Simulation summary

formula	symmetry	method	result
MgRu3B4	Cmcm	DFT-r2SCAN	interband ε2 at 0.5 eV 30; interband ε2 at 0.75 eV 19; interband ε2 at 1 eV 12; interband ε2 at 1.25 eV 9.5; interband ε2 at 1.5 eV 14; interband ε2 at 2 eV 17
Nb₄C₃P	P6₃/mmc	DFT-r2SCAN	interband ε2 at 0.5 eV 46; interband ε2 at 0.75 eV 41; interband ε2 at 1 eV 47; interband ε2 at 1.25 eV 46; interband ε2 at 1.5 eV 39; interband ε2 at 2 eV 28
Y₂Pt₄ZnGe₃	P4̄m2	DFT-r2SCAN	interband ε2 at 0.5 eV 71; interband ε2 at 0.75 eV 41; interband ε2 at 1 eV 27; interband ε2 at 1.25 eV 19; interband ε2 at 1.5 eV 17; interband ε2 at 2 eV 10
BaCu₄Si₂	I4/mcm	DFT-r2SCAN	interband ε2 at 3 eV 17; interband ε2 at 5 eV 6.4
Sr2CaPt4In3	P-4m2	DFT-r2SCAN	interband ε2 at 0.5 eV 83; interband ε2 at 0.75 eV 45; interband ε2 at 1 eV 23; interband ε2 at 1.25 eV 21; interband ε2 at 1.5 eV 16; interband ε2 at 2 eV 11
NbAuZn4	P6/mmm	DFT-r2SCAN	interband ε2 at 3 eV 9.9; interband ε2 at 5 eV 16
Sr₃In₃Ga₂	Cmcm	DFT-r2SCAN	interband ε2 at 0.5 eV 21; interband ε2 at 0.75 eV 27; interband ε2 at 1 eV 21; interband ε2 at 1.25 eV 23; interband ε2 at 1.5 eV 25; interband ε2 at 2 eV 25
Pd₃Pb₂As	Cmc2₁	DFT-r2SCAN	interband ε2 at 3 eV 14; interband ε2 at 5 eV 6.5